At the PET-MAD-S 1.6+D3(BJ) (machine-learned potential) level, the bct C(101) surface [#139] (slab thickness 8.6 Å, H-passivated) shows a surface energy γ relative to the bulk crystal and gas-phase H2 of -0.397 J m-2.
According to PBEsol+D3(BJ), Ga5AlN5P [#156] (remark: doubtful: it includes the strain energy of another functional's geometry) has a formation energy per atom of -0.53 eV/atom.
At the PBEsol level, Sr2Ca2SiGe [Pmn21] shows a formation energy per atom of -0.55 eV/atom.
At the PBEsol level, FeNi2 [I4/mmm] shows a single-crystal elastic constant C13 of 176.1 GPa, a single-crystal elastic constant C33 of 313.2 GPa, a single-crystal elastic constant C44 of 142.7 GPa and a largest on-site spin moment of 2.531 Bohr magnetons.
At the r2SCAN level, a neutral strontium vacancy (VSr) in BaSr2O3 (barium strontium oxide) [#164] (periodic cell with 24 atoms) shows a calculated largest energy gap near the Fermi level of 3.054 eV and a calculated highest occupied to lowest unoccupied eigenvalue gap of 0.000 eV.
According to PBE+D3, the ordered In0.5Al0.5N(11-20) surface [#156] (9.9 Å thick film) has an ionization potential (IP) of 5.15 eV.
At the r2SCAN level, Hf substituting for Pa in PaPt3 [P63/mmc] (1 in 6) shows a cell length a of 5.704 Å, a c-axis length of 5.019 Å, an average of the 12 shortest interatomic distances from the doping site of 2.895 Å and a ΔV_atom/V_atom of -1.716 %.
At the r2SCAN level, the α-AuTi3(111) surface [#221] (9.3 Å thick film) shows an average DOS within approximately ±0.2 eV of the Fermi level of 1.442 states/eV per atom.
At the r2SCAN level, a (001) film of NiAl2 (about 12 Å thick ({001} on the underlying tetragonal axes), with Sn for the outermost Al) (remark: doubtful) shows an average DOS within approximately ±0.2 eV of the Fermi level of 0.300 states/eV per atom.
According to LAK, the (001) surface of ScAlN2 [I41/amd] (6.3 Å film) (remark: doubtful: it includes the strain energy of another functional's geometry) has a γ_surf of 1.40 J m-2.
At the rev-vdW-DF2 level, a niobium-for-tungsten substitution (NbW) (next to 6 S) in WSSe [#187] (substitution level 1/8) shows a substitutional energy of -0.94 eV.
According to PBEsol, HfIn2N3 (hafnium indium nitride) [#71] has an average DOS within approximately ±0.4 eV of the Fermi level of 0.323 states/eV per atom, a Drude ħω_p (rms average over x, y and z) of 3.637 eV and a direction-averaged ρλ of 18.24 10⁻¹⁶ Ω m².
At the LDA level, Fe substituting for Ni in TiNiCu [I4mm] (1 in 9) shows a cell length a of 3.053 Å, a c-axis length of 7.770 Å, an average of the 10 shortest interatomic distances from the doping site of 2.518 Å and a ΔV_atom/V_atom of -0.001 %.
At the PBE level, a neutral Sc-on-Al antisite (site 1 of 3) in ScAl3O6 [R3] (40-atom cell) shows an average outward displacement of the defect's nearest neighbors of 0.118 Å and a max. displacement of host atoms of 0.146 Å.
At the PBEsol level, the (10-10) surface of Li5Mg [P-62m] (4.6 Å film) shows a γ_surf of 0.52 J m-2.
At the PBEsol level, a barium-for-rubidium substitution (BaRb) in CsRbNiF6 (cesium rubidium nickel fluoride) [#216] (substitution level 1/4) shows a cell length a of 8.581 Å, an average of the 12 shortest interatomic distances from the doping site of 2.880 Å and a ΔV_atom/V_atom of -2.876 %.